First-principles data

Within B2GP-PLYP-D3(BJ)//ωB97X-D3(BJ), the gas-phase dissociation Ru(iPrCp) → Ru + iPrCp (remark: not checked against measurements; an atom's spin-orbit lowering may be too small) is found to have a D_0 of 3.46 eV.